Calculated properties

Compound	Symmetry	Case	Functional	Remark	Result
intermetallic BaPt	P6₃/mmc	neutral Pt vacancy (VPt)	DFT (PBEsol)	-	net magnetic moment of the vacancy supercell relative to the pristine supercell 0.00 μB
P₂S₆SbTl	P2₁	-	r2SCAN+rVV10	-	net spin moment 0.00 μB/atom
Ga8As7P	F-43m	interstitial As	the study of a defect in DD-RSH-CAM (with r2SCAN's lattice and size correction)	-	donor ionisation energy EC − ED calculated with DD-RSH-CAM 1.09 eV; defect acceptor ionization energy EA − EV from DD-RSH-CAM 1.09 eV; min(ET − EV, EC − ET) for the deepest defect level in DD-RSH-CAM 0.54 eV
strontium hafnium zirconium oxide Sr₈HfZr₇O₂₄	P-1	-	r2SCAN0	-	net spin moment 0.00 μB/atom
Y4TlInSe2	P-6m2	(10-10) surface	RPBE	-	adsorption energy of atomic nitrogen at the GGA-RPBE level -1.01 eV
thulium nitride Tm₃N₂	P-3m1	(10-13) surface	r2SCAN+D4	-	vacuum work function 2.68 eV
Ba3Mg8V(PO4)8	P-3	-	r2SCAN0	-	calculated minimum direct energy gap 4.70 eV; mass per unit volume 3.29 g cm⁻³; energy above the convex hull of competing phases 30 meV per atom
titanium tantalum molybdenum boride Ti₃Ta₂MoB₄	Amm2	(100) surface	DFT (r2SCAN)	on the TiTa2Mo side of (100), O next to Ta and Ti, H to Mo and Ti	DFT-r2SCAN reaction barrier for H₂O dissociation from the adsorbed molecular precursor 0.04 eV; r2SCAN transition-state energy for H₂O dissociation -0.996 eV